DFT results

Cu₅Ag₄ (I4/mmm) by DFT-r2SCAN → nearest neighbours (Cu–Cu) 2.46 Å, nearest neighbours (Cu–Ag) 2.69 Å, nearest neighbours (Ag–Ag) 2.88 Å
Hf4InN (P2/m) by DFT-r2SCAN → nearest neighbours (Hf–N) 2.18 Å, nearest neighbours (Hf–In) 3.02 Å
La8CoNiRu2 (P2/m) by DFT-r2SCAN → nearest neighbours (La–Co) 2.73 Å, nearest neighbours (La–Ni) 2.81 Å, nearest neighbours (La–Ru) 2.81 Å
Na2PtCl6 (P21/c) by DFT-r2SCAN → nearest neighbours (Pt–Cl) 2.33 Å, nearest neighbours (Na–Cl) 2.82 Å
HfTa2P (Cmcm) by DFT-r2SCAN → nearest neighbours (Ta–P) 2.54 Å, nearest neighbours (Hf–P) 2.73 Å
LaCuPCl (R-3m) by r2SCAN+rVV10 → nearest neighbours (Cu–P) 2.37 Å, nearest neighbours (La–P) 2.87 Å, nearest neighbours (La–Cl) 2.93 Å
ScGa₂ (P6/mmm) by DFT-r2SCAN → nearest neighbours (Ga–Ga) 2.46 Å, nearest neighbours (Sc–Ga) 2.97 Å
Mg₂Ir₅PtB₂ (P4/mbm) by DFT-r2SCAN → nearest neighbours (Ir–B) 2.13 Å, nearest neighbours (Ir–Pt) 2.68 Å, nearest neighbours (Mg–B) 2.70 Å
Sc₃RhPd₂ (P4/mmm) by DFT-r2SCAN → nearest neighbours (Sc–Rh) 2.80 Å, nearest neighbours (Sc–Pd) 2.84 Å
La₃RhSn (Pnma) by DFT-r2SCAN → nearest neighbours (La–Rh) 2.62 Å, nearest neighbours (La–Sn) 3.40 Å
PtAg15 (P-6m2) by DFT-r2SCAN → nearest neighbours (Ag–Ag) 2.87 Å, nearest neighbours (Pt–Ag) 2.88 Å
Ba₂TcO₄ (I4/mmm) by DFT-r2SCAN → nearest neighbours (Tc–O) 2.01 Å, nearest neighbours (Ba–O) 2.70 Å